Computed values

formula, functional, remark, W_sep [J m⁻²]
P42/mnm RuO2(100) on Pbcn AlTaO4(010), r²SCAN+rVV10, this method failed a lab check: work of separation, 1.10